First-principles data

Ta2AlC (P63/mmc), N trapped at a vacancy of Al, N next to 3 Al and 2 Ta / DFT-r2SCAN / vibrational energy ħω of N in the fixed host (lowest of three modes) 69 meV / vibrational energy ħω of N in the fixed host (middle of three modes) 71 meV / vibrational energy ħω of N in the fixed host (highest of three modes) 74 meV